Simulation summary

According to r²SCAN, orthorhombic Sc2PCl [Fmmm] has an electronic DOS in a window of about ±0.2 eV centered on the Fermi energy of 0.691 states/eV per atom.
At the optB86b-vdW level, cubic Ca2SbPS6 [Fm-3m] shows an electronic DOS in a window of about ±0.2 eV centered on the Fermi energy of 0.472 states/eV per atom.
At the SCAN level, hexagonal ordered Zr0.5Ti0.5N [P-6m2] (ε_biax = -0.75% in the (0001) plane) shows an electronic DOS in a window of about ±0.2 eV centered on the Fermi energy of 0.285 states/eV per atom, an elastic strain energy of 1.516 meV atom⁻¹ and a half-trace of the in-plane stress tensor (compression negative) of -4.672 GPa.
At the revPBE level, rhombohedral CaLu2CrO6 [R-3] (keeping the CaLa2CrO6 lattice) shows an electronic DOS in a window of about ±0.2 eV centered on the Fermi energy of 0.545 states/eV per atom, a spin polarization around the Fermi energy of 100 % and a maximum local spin moment of 1.985 μ_B.
At the PBE level, cubic Cu3Ni [Pm-3m] shows an electronic DOS in a window of about ±0.2 eV centered on the Fermi energy of 0.544 states/eV per atom, an average Fermi velocity of 4.680 10⁵ m/s, a G_Hill of 51.77 GPa, a VRH Young's modulus of 139.6 GPa, an elastic constant C11 of 187.4 GPa and an elastic constant C12 of 137.1 GPa.
According to PBE, trigonal CoNiSn2 [P-3m1] has an electronic DOS in a window of about ±0.2 eV centered on the Fermi energy of 0.605 states/eV per atom, an average Fermi velocity of 5.657 10⁵ m/s, a G_Hill of 49.64 GPa, a VRH Young's modulus of 129.7 GPa, an elastic constant C11 of 155.6 GPa and an elastic constant C12 of 93.30 GPa.
At the PBE level, hexagonal AgIn2 [P6/mmm] (remark: doubtful) shows an electronic DOS in a window of about ±0.2 eV centered on the Fermi energy of 0.424 states/eV per atom.
At the LDA level, hexagonal PdPt5 [P-6m2] shows an electronic DOS in a window of about ±0.2 eV centered on the Fermi energy of 1.827 states/eV per atom.
At the SCC-DFTB (tight binding) level, hcp elemental silver (ε_biax = +2.4% in the (10-10) plane) shows an electronic DOS in a window of about ±0.2 eV centered on the Fermi energy of 0.351 states/eV per atom, an average Fermi velocity of 11.41 10⁵ m/s, an elastic strain energy of 5.868 meV atom⁻¹ and a half-trace of the in-plane stress tensor (compression negative) of 1.511 GPa.
According to r²SCAN, monoclinic Pd2Ni2GeSi3 [Pm] has an electronic DOS in a window of about ±0.2 eV centered on the Fermi energy of 0.252 states/eV per atom.
According to PBEsol, PrRu3B2 [P6/mmm] (-2% biaxial strain in the (0001) plane) has an electronic DOS in a window of about ±0.2 eV centered on the Fermi energy of 1.381 states/eV per atom, a spin polarization around the Fermi energy of 10.76 %, a maximum local spin moment of 0.206 μ_B, an elastic strain energy of 52.25 meV atom⁻¹ and a half-trace of the in-plane stress tensor (compression negative) of -10.01 GPa.
According to PBEsol, orthorhombic ordered Hf0.5Ti1.5N [Amm2] (ε_biax = -0.5% in the (010) plane) has an electronic DOS in a window of about ±0.2 eV centered on the Fermi energy of 0.470 states/eV per atom, an elastic strain energy of 1.022 meV atom⁻¹ and a half-trace of the in-plane stress tensor (compression negative) of -2.554 GPa.
At the LDA level, cubic ferrous selenide [Fm-3m] (remark: not the ground state) shows an electronic DOS in a window of about ±0.2 eV centered on the Fermi energy of 1.856 states/eV per atom, an average Fermi velocity of 2.489 10⁵ m/s, a spin polarization around the Fermi energy of -74.11 % and a maximum local spin moment of 2.788 μ_B.
At the PBE+D3(BJ) level, hexagonal WTaSe2Te2 [P-6m2] shows an electronic DOS in a window of about ±0.2 eV centered on the Fermi energy of 0.829 states/eV per atom.
At the r²SCAN level, tetragonal TaZrCu [I4mm] shows an electronic DOS in a window of about ±0.2 eV centered on the Fermi energy of 0.860 states/eV per atom.
At the r²SCAN level, D022 NbAl3 [I4/mmm] (+2.25% shear strain between [110] and [001]) shows an electronic DOS in a window of about ±0.2 eV centered on the Fermi energy of 0.114 states/eV per atom, an elastic strain energy of 2.880 meV atom⁻¹ and a shear stress τ of 2.606 GPa.